DFT results

* VSiO3 [R-3], temperature: 300: Boltzmann equation in the hybrid HSE06 (remark: without scattering by spins) orientation-averaged phonon thermal conductivity at room temperature calculated with the HSE06 hybrid functional 32.8 W/m-K, lattice thermal conductivity along the least conductive direction at room temperature (BTE, HSE06) 31.65 W/m-K, highest-to-lowest directional ratio of lattice thermal conductivity κ_l at room temperature obtained by solving the BTE with HSE06 1.05
* magnesium orthostannate [#55], temperature: 300: Boltzmann equation in the hybrid HSE06 orientation-averaged phonon thermal conductivity at room temperature calculated with the HSE06 hybrid functional 9.61 W/m-K, lattice thermal conductivity along the least conductive direction at room temperature (BTE, HSE06) 8.28 W/m-K, highest-to-lowest directional ratio of lattice thermal conductivity κ_l at room temperature obtained by solving the BTE with HSE06 1.46, mean phonon Γ/ω (HSE06, 300 K) 2.1 %, proportion of lattice thermal conductivity due to interband phonon tunnelling at room temperature (Boltzmann transport, HSE06) 4.89 %
* NaFeS2 [Pna21], temperature: 300: Boltzmann equation in the hybrid HSE06 (remark: without scattering by spins) orientation-averaged phonon thermal conductivity at room temperature calculated with the HSE06 hybrid functional 1.66 W/m-K, lattice thermal conductivity along the least conductive direction at room temperature (BTE, HSE06) 1.37 W/m-K, highest-to-lowest directional ratio of lattice thermal conductivity κ_l at room temperature obtained by solving the BTE with HSE06 1.49
* caesium niobate [#148], temperature: 300: Boltzmann equation in the hybrid HSE06 orientation-averaged phonon thermal conductivity at room temperature calculated with the HSE06 hybrid functional 1.96 W/m-K, lattice thermal conductivity along the least conductive direction at room temperature (BTE, HSE06) 0.63 W/m-K, highest-to-lowest directional ratio of lattice thermal conductivity κ_l at room temperature obtained by solving the BTE with HSE06 4.16, average phonon linewidth-to-frequency ratio at room temperature from the Boltzmann transport equation with HSE06 4.18 %, proportion of lattice thermal conductivity due to interband phonon tunnelling at room temperature (Boltzmann transport, HSE06) 16.01 %
* ScNiAs [#216], temperature: 300: Boltzmann equation in the hybrid HSE06 orientation-averaged phonon thermal conductivity at room temperature calculated with the HSE06 hybrid functional 17.2 W/m-K, lattice thermal conductivity along the least conductive direction at room temperature (BTE, HSE06) 17.21 W/m-K, highest-to-lowest directional ratio of lattice thermal conductivity κ_l at room temperature obtained by solving the BTE with HSE06 1.00, average phonon linewidth-to-frequency ratio at room temperature from the Boltzmann transport equation with HSE06 0.43 %, proportion of lattice thermal conductivity due to interband phonon tunnelling at room temperature (Boltzmann transport, HSE06) 0.37 %
* Cu3NiO4 [#12], temperature: 300: Boltzmann equation in the hybrid HSE06 (remark: without scattering by spins, k-mesh untested) orientation-averaged phonon thermal conductivity at room temperature calculated with the HSE06 hybrid functional 65.2 W/m-K, lattice thermal conductivity along the least conductive direction at room temperature (BTE, HSE06) 47.91 W/m-K, highest-to-lowest directional ratio of lattice thermal conductivity κ_l at room temperature obtained by solving the BTE with HSE06 1.74
* MgSc2O4 [Fd-3m], temperature: 300: Boltzmann equation in the hybrid HSE06 orientation-averaged phonon thermal conductivity at room temperature calculated with the HSE06 hybrid functional 23.1 W/m-K, lattice thermal conductivity along the least conductive direction at room temperature (BTE, HSE06) 23.13 W/m-K, highest-to-lowest directional ratio of lattice thermal conductivity κ_l at room temperature obtained by solving the BTE with HSE06 1.00, average phonon linewidth-to-frequency ratio at room temperature from the Boltzmann transport equation with HSE06 1.10 %, proportion of lattice thermal conductivity due to interband phonon tunnelling at room temperature (Boltzmann transport, HSE06) 2.93 %
* K3CuO3 [#2], temperature: 300: Boltzmann equation in the hybrid HSE06 orientation-averaged phonon thermal conductivity at room temperature calculated with the HSE06 hybrid functional 1.51 W/m-K, lattice thermal conductivity along the least conductive direction at room temperature (BTE, HSE06) 1.02 W/m-K, highest-to-lowest directional ratio of lattice thermal conductivity κ_l at room temperature obtained by solving the BTE with HSE06 2.02, average phonon linewidth-to-frequency ratio at room temperature from the Boltzmann transport equation with HSE06 4.74 %, proportion of lattice thermal conductivity due to interband phonon tunnelling at room temperature (Boltzmann transport, HSE06) 22.66 %